Simulation summary

r²SCAN run on threefold-coordinated Si atom with one dangling bond and three O neighbours, near the interface between SiO2 and Si0.75Ge0.25(001) strained to the Si lattice, 3.6 Å into the a-SiO2 from interface 2 (remark: one site in one model; one charge is only metastable; a lower electronic state wasn't relaxed; the same calculation in HSE06 missed its lab check) finished: Et − Ev (0/-1), Si0.75Ge0.25 = 1.24 eV